Simulation summary

GGA-PBEsol gives the (100) surface of Li2MnTeO6 (space group C2) (9.5 Å film) a specific surface energy of 1.18 J m-2.

GGA-PBEsol gives the (101) surface plane of tetragonal Cr1 Ti2 (space group #139) (d_slab = 14.5 Å) a specific surface energy of 2.52 J m-2.

HSE06 predicts that the (010) surface plane of orthorhombic Si1 W2 (space group #70) (d_slab = 6.3 Å) (remark: doubtful: it includes the strain energy of another functional's geometry) has a specific surface energy of 2.87 J m-2.

HSE06 predicts that the (010) surface plane of orthorhombic As1 Rh1 S1 (space group #31) (d_slab = 9.4 Å) (remark: doubtful: it includes the strain energy of another functional's geometry) has a specific surface energy of 1.98 J m-2.

HSE03 predicts that the (100) surface plane of tetragonal P2 Rh1 Ru1 Sr1 (space group #119) (d_slab = 7.9 Å) (remark: doubtful: it includes the strain energy of another functional's geometry) has a specific surface energy of 1.41 J m-2.

SevenNet-0 (machine-learned potential) gives the (110) surface of Mg2SeTe (space group P4/mmm) (8.6 Å film) a specific surface energy of 0.18 J m-2.

SevenNet-0 (machine-learned potential) predicts that the (100) surface plane of phi-AgIn2 (space group #140) (d_slab = 6.8 Å) has a specific surface energy of 0.39 J m-2.

HSE06 gives the (11-20) surface plane of rhombohedral Au1 Ba2 Cu1 (space group #160) (d_slab = 4.5 Å) (remark: doubtful: it includes the strain energy of another functional's geometry) a specific surface energy of 0.49 J m-2.

GGA-PBEsol predicts that the (110) surface plane of tetragonal In5 Ni1 Rh4 (space group #123) (d_slab = 8.8 Å) has a specific surface energy of 1.30 J m-2.

HSE06 predicts that the (10-10) surface plane of hexagonal As1 Fe1 Mn1 (space group #189) (d_slab = 10.7 Å) (remark: doubtful: it includes the strain energy of another functional's geometry) has a specific surface energy of 0.73 J m-2.

PET-OMAD-S (machine-learned potential) predicts that the (10-10) surface plane of hexagonal Ca3 Ga3 Ge2 Rh1 (space group #189) (d_slab = 5.9 Å) has a specific surface energy of 0.98 J m-2.

rVV10 gives the (101) surface plane of tetragonal Sn2 Ta1 (space group #140) (d_slab = 10.8 Å) (remark: doubtful: it includes the strain energy of another functional's geometry) a specific surface energy of 1.15 J m-2.